[DFT (PBEsol)] tetragonal (P42/nmc) phase of HfO2 doped with Er on 6.25% of cation sites, with 1.56% of the O sites vacant for charge compensation, in-plane lattice fixed to the polar phase's (111) plane at +2% biaxial strain, most stable orientation of this phase, one Hf30Er2O63 special quasirandom structure (remark: not checked against measurements; the tetragonal cell is distorted, and is tetragonal only on average): smallest of the three pseudocubic lattice parameters = 5.089 Å, intermediate pseudocubic lattice constant = 5.102 Å, longest pseudocubic lattice parameter = 5.194 Å
[HSE06 hybrid DFT] tetragonal P42/nmc HfO2 co-doped with Ta on 3.12% of cation sites and N on 1.56% of anion sites, fully relaxed, single Hf31TaO63N SQS (remark: not checked against measurements; the tetragonal cell is distorted, and is tetragonal only on average): smallest of the three pseudocubic lattice parameters = 5.070 Å, intermediate pseudocubic lattice constant = 5.097 Å, longest pseudocubic lattice parameter = 5.233 Å
[HSE06 hybrid DFT] tetragonal (P42/nmc) phase of Hf0.75Zr0.25O2 doped with Al on 12.5% of cation sites, with 3.12% of the O sites vacant for charge compensation, fully relaxed, single Hf21Zr7Al4O62 SQS (remark: not checked against measurements; the tetragonal cell is distorted, and is tetragonal only on average): smallest of the three pseudocubic lattice parameters = 5.049 Å, intermediate pseudocubic lattice constant = 5.052 Å, longest pseudocubic lattice parameter = 5.198 Å
[DFT (PBEsol)] antipolar o-Hf0.5Zr0.5O2 (Pbca) with Ce substituted at 6.25% of the cation sites, in-plane lattice fixed to the polar phase's (001) plane at -1% biaxial strain, most stable orientation of this phase, one Hf15Zr15Ce2O64 special quasirandom structure (remark: not checked against measurements): smallest of the three pseudocubic lattice parameters = 5.011 Å, intermediate pseudocubic lattice constant = 5.110 Å, longest pseudocubic lattice parameter = 5.208 Å
[DFT (PBEsol)] tetragonal (P42/nmc) HfO2 with La on 6.25% of the cation sites and compensating vacancies on 1.56% of the O sites, clamped to the polar phase's (111) plane at -2% biaxial strain, in its own lowest orientation, one quasi-random Hf30La2O63 cell (remark: not checked against measurements; the tetragonal cell is distorted, and is tetragonal only on average): smallest of the three pseudocubic lattice parameters = 5.076 Å, intermediate pseudocubic lattice constant = 5.099 Å, longest pseudocubic lattice parameter = 5.147 Å
[DFT-LDA] tetragonal P42/nmc HfO2 with La and Ta substituting 6.25% and 6.25% of the cations, respectively, in-plane lattice fixed to the polar phase's (001) plane at -2% biaxial strain, most stable orientation of this phase, one Hf28La2Ta2O64 special quasirandom structure (remark: not checked against measurements; the tetragonal cell is distorted, and is tetragonal only on average): smallest of the three pseudocubic lattice parameters = 4.917 Å, intermediate pseudocubic lattice constant = 5.099 Å, longest pseudocubic lattice parameter = 5.214 Å
[r²SCAN+rVV10] antipolar orthorhombic (Pbca) ZrO2 with uncompensated vacancies on 4.69% of the O sites, stress-free, Zr32O61 cell (remark: not checked against measurements): smallest of the three pseudocubic lattice parameters = 5.035 Å, intermediate pseudocubic lattice constant = 5.053 Å, longest pseudocubic lattice parameter = 5.261 Å
[DFT-LDA] tetragonal P42/nmc HfO2 with Al and Nb substituting 6.25% and 6.25% of the cations, respectively, fully relaxed, single Hf28Al2Nb2O64 SQS (remark: not checked against measurements; the tetragonal cell is distorted, and is tetragonal only on average): smallest of the three pseudocubic lattice parameters = 4.982 Å, intermediate pseudocubic lattice constant = 5.007 Å, longest pseudocubic lattice parameter = 5.141 Å
[DFT-LDA] 50 cat% Zr-doped t-HfO2 (P42/nmc) with dopants filling, one after another, neighboring cation layers normal to the polar-phase a axis, Hf16Zr16O64 supercell, cell shape and volume relaxed to zero stress: smallest of the three pseudocubic lattice parameters = 5.017 Å, intermediate pseudocubic lattice constant = 5.017 Å, longest pseudocubic lattice parameter = 5.107 Å
[HSE06 hybrid DFT] tetragonal P42/nmc ZrO2 with Y and V substituting 9.38% and 9.38% of the cations, respectively, fully relaxed, single Zr26Y3V3O64 SQS (remark: not checked against measurements): smallest of the three pseudocubic lattice parameters = 5.094 Å, intermediate pseudocubic lattice constant = 5.121 Å, longest pseudocubic lattice parameter = 5.207 Å
[DFT (PBEsol)] tetragonal (P42/nmc) phase of HfO2 doped with In on 6.25% of cation sites, with 1.56% of the O sites vacant for charge compensation, in-plane lattice fixed to the polar phase's (111) plane at 0% biaxial strain, most stable orientation of this phase, one Hf30In2O63 special quasirandom structure (remark: not checked against measurements; the tetragonal cell is distorted, and is tetragonal only on average): smallest of the three pseudocubic lattice parameters = 5.052 Å, intermediate pseudocubic lattice constant = 5.073 Å, longest pseudocubic lattice parameter = 5.180 Å
[DFT-LDA] Hf0.5Zr0.5O2:Be (3.12 cat%) in the monoclinic P21/c phase with compensating V_O on 1.56% of sites, in-plane lattice fixed to the polar phase's (001) plane at 0% biaxial strain, most stable orientation of this phase, one Zr16Hf15BeO63 special quasirandom structure (remark: not checked against measurements): smallest of the three pseudocubic lattice parameters = 4.995 Å, intermediate pseudocubic lattice constant = 5.191 Å, longest pseudocubic lattice parameter = 5.224 Å
[DFT (PBEsol)] tetragonal (P42/nmc) phase of HfO2 doped with Mg on 3.12% of cation sites, with 1.56% of the O sites vacant for charge compensation, in-plane lattice fixed to the polar phase's (001) plane at -2% biaxial strain, most stable orientation of this phase, one Hf31MgO63 special quasirandom structure (remark: not checked against measurements): smallest of the three pseudocubic lattice parameters = 4.915 Å, intermediate pseudocubic lattice constant = 5.116 Å, longest pseudocubic lattice parameter = 5.185 Å
[DFT (PBEsol)] polar Pca2₁ Hf0.5Zr0.5O2 containing Ca on 3.12% of cation sites together with compensating O-site vacancies on 1.56% of O sites, in-plane lattice fixed to the polar phase's (111) plane at -1% biaxial strain, most stable orientation of this phase, one Zr16Hf15CaO63 special quasirandom structure (remark: not checked against measurements): smallest of the three pseudocubic lattice parameters = 5.026 Å, intermediate pseudocubic lattice constant = 5.061 Å, longest pseudocubic lattice parameter = 5.221 Å
[r²SCAN+rVV10] tetragonal (P42/nmc) ZrO2 with Al on 12.5% of the cation sites, Si on 6.25% of the cation sites and compensating vacancies on 3.12% of the O sites, stress-free, one quasi-random Zr26Al4Si2O62 cell (remark: not checked against measurements): smallest of the three pseudocubic lattice parameters = 5.008 Å, intermediate pseudocubic lattice constant = 5.022 Å, longest pseudocubic lattice parameter = 5.177 Å
[HSE06 hybrid DFT] monoclinic P21/c HfO2 co-doped with Al (3.12%) and Nb (3.12%) on the cation sublattice, fully relaxed, single Hf30AlNbO64 SQS (remark: not checked against measurements): smallest of the three pseudocubic lattice parameters = 5.111 Å, intermediate pseudocubic lattice constant = 5.147 Å, longest pseudocubic lattice parameter = 5.300 Å
[r²SCAN+rVV10] (Ga, F)-codoped ZrO2 in the antipolar Pbca structure (12.5% cation and 6.25% anion substitution, respectively), fully relaxed, single Zr28Ga4O60F4 SQS (remark: not checked against measurements): smallest of the three pseudocubic lattice parameters = 5.019 Å, intermediate pseudocubic lattice constant = 5.076 Å, longest pseudocubic lattice parameter = 5.242 Å
[r²SCAN+rVV10] tetragonal (P42/nmc) phase of ZrO2 doped with Y on 6.25% of cation sites, with 1.56% of the O sites vacant for charge compensation, in-plane lattice fixed to the polar phase's (111) plane at 0% biaxial strain, most stable orientation of this phase, one Zr30Y2O63 special quasirandom structure (remark: not checked against measurements): smallest of the three pseudocubic lattice parameters = 5.094 Å, intermediate pseudocubic lattice constant = 5.105 Å, longest pseudocubic lattice parameter = 5.202 Å
[DFT (PBEsol)] ZrO2:Nd (18.8 cat%) in the monoclinic P21/c phase with compensating V_O on 4.69% of sites, fully relaxed, single Zr26Nd6O61 SQS (remark: not checked against measurements): smallest of the three pseudocubic lattice parameters = 5.218 Å, intermediate pseudocubic lattice constant = 5.262 Å, longest pseudocubic lattice parameter = 5.340 Å
[r²SCAN+rVV10] polar Pca2₁ HfO2 containing Ba on 3.12% of cation sites together with compensating O-site vacancies on 1.56% of O sites, in-plane lattice fixed to the polar phase's (111) plane at -1% biaxial strain, most stable orientation of this phase, one Hf31BaO63 special quasirandom structure (remark: not checked against measurements): smallest of the three pseudocubic lattice parameters = 5.000 Å, intermediate pseudocubic lattice constant = 5.049 Å, longest pseudocubic lattice parameter = 5.230 Å
[HSE06 hybrid DFT] P21/c-phase Hf0.5Zr0.5O2 doped with tungsten (6.25% of cation sites), charge-balanced by cation vacancies (3.12% of cation sites), fully relaxed, single Zr15Hf14W2O64 SQS (remark: not checked against measurements): smallest of the three pseudocubic lattice parameters = 5.133 Å, intermediate pseudocubic lattice constant = 5.160 Å, longest pseudocubic lattice parameter = 5.316 Å
[DFT-LDA] (Y, Nb):ZrO2, antipolar orthorhombic Pbca, Y/(all cations) = 6.25%, Nb/(all cations) = 6.25%, in-plane lattice fixed to the polar phase's (001) plane at 0% biaxial strain, most stable orientation of this phase, one Zr28Y2Nb2O64 special quasirandom structure (remark: not checked against measurements): smallest of the three pseudocubic lattice parameters = 4.997 Å, intermediate pseudocubic lattice constant = 5.023 Å, longest pseudocubic lattice parameter = 5.217 Å
[DFT-LDA] polar orthorhombic (Pca21) ZrO2, clamped to the polar phase's (001) plane at 0% biaxial strain, in its own lowest orientation (remark: not checked against measurements): smallest of the three pseudocubic lattice parameters = 5.016 Å, intermediate pseudocubic lattice constant = 5.030 Å, longest pseudocubic lattice parameter = 5.213 Å
[r2SCAN meta-GGA] Si-doped monoclinic (P21/c) ZrO2 with 12.5% of the cation sites substituted, the dopants filling adjacent cation planes in turn, normal to the polar phase's c axis, Zr28Si4O64 supercell, cell shape and volume relaxed to zero stress (remark: not checked against measurements; the monoclinic phase is strongly distorted): smallest of the three pseudocubic lattice parameters = 5.036 Å, intermediate pseudocubic lattice constant = 5.152 Å, longest pseudocubic lattice parameter = 5.394 Å